Calculated properties

Calculations on Ni7Co in R-3m (on the lattice of Mn7Co) with LDA (remark: doubtful: a control may not isolate what it is meant to, or may not be quite as described) yield a density of states within about 0.2 eV of the Fermi level of 2.160 states/eV per atom, a spin polarisation near the Fermi level of -78.66 % and a largest spin moment on one atom of 1.927 μB. Calculations on Ti3Si in Pm-3n with rev-vdW-DF2 yield a density of states within about 0.2 eV of the Fermi level of 1.512 states/eV per atom. Calculations on Ga3Cr in I4/mmm (lattice parameters set to CrAl3 values) with PBEsol yield a density of states within about 0.2 eV of the Fermi level of 0.412 states/eV per atom, a spin polarisation near the Fermi level of 22.25 % and a largest spin moment on one atom of 2.287 μB. Calculations on Zn2Au4MnLi in P4/mmm with r²SCAN (remark: not the ground state) yield a density of states within about 0.2 eV of the Fermi level of 0.293 states/eV per atom, a spin polarisation near the Fermi level of -8.89 % and a largest spin moment on one atom of 4.147 μB. With OFR2, we obtain for CuNi3Fe2 in P4/mmm a density of states within about 0.2 eV of the Fermi level of 0.673 states/eV per atom, a spin polarisation near the Fermi level of -47.79 % and a largest spin moment on one atom of 2.637 μB. With PBEsol, we obtain for Zn4AuCuPt2La2 in P-4m2 a density of states within about 0.2 eV of the Fermi level of 0.540 states/eV per atom. With rev-vdW-DF2, we obtain for SnTi2Se6 in P-31m (shear strain of +2.4% between the [11-20] and [1-100] directions) a density of states within about 0.2 eV of the Fermi level of 0.398 states/eV per atom, an energy relative to the unstrained cell of 1.010 meV/atom and a shear stress of 0.600 GPa. Calculations on Pt2GeSi2 in P63/mmc with r²SCAN+SOC yield a density of states within about 0.2 eV of the Fermi level of 0.287 states/eV per atom. Calculations on AlCuV in P4/nmm (-1.5% isotropic strain within the (100) plane) with WC yield a density of states within about 0.2 eV of the Fermi level of 0.566 states/eV per atom. With r²SCAN, we obtain for Al4IrNiLu2 in Amm2 ((010)-plane biaxial strain: +3%, cell clamped out of plane) a density of states within about 0.2 eV of the Fermi level of 0.460 states/eV per atom, an energy relative to the unstrained cell of 20.15 meV/atom and a mean in-plane stress, positive in tension of 6.061 GPa. Calculations on Al3N2As in I-4m2 (+1.5% isotropic strain within the (001) plane) with PBEsol yield a density of states within about 0.2 eV of the Fermi level of 0.064 states/eV per atom, an energy relative to the unstrained cell of 1.024 meV/atom and a mean in-plane stress, positive in tension of 1.082 GPa. Calculations on Ni5CuFe in Imm2 with r²SCAN yield a density of states within about 0.2 eV of the Fermi level of 0.946 states/eV per atom, a spin polarisation near the Fermi level of -66.82 % and a largest spin moment on one atom of 2.965 μB. With LDA+SOC, we obtain for Sn6Pd in P4/mmm (remark: doubtful) a density of states within about 0.2 eV of the Fermi level of 0.379 states/eV per atom. Calculations on Zn2Ni2SrBaGe4 in C222 (at 12 GPa) with PBEsol yield a density of states within about 0.2 eV of the Fermi level of 0.462 states/eV per atom. Calculations on V2CrCN2 in I4/mmm with PBEsol+SOC (remark: not the ground state) yield a density of states within about 0.2 eV of the Fermi level of 0.820 states/eV per atom, a largest spin moment on one atom of 1.237 μB and a largest orbital moment on one atom, in size of 0.019 μB. With r²SCAN, we obtain for GaNiCr4C2 in P-6m2 (-0.75% [11-20] uniaxial strain) a density of states within about 0.2 eV of the Fermi level of 0.957 states/eV per atom, an energy relative to the unstrained cell of 0.649 meV/atom and a uniaxial stress, positive in tension of -2.477 GPa.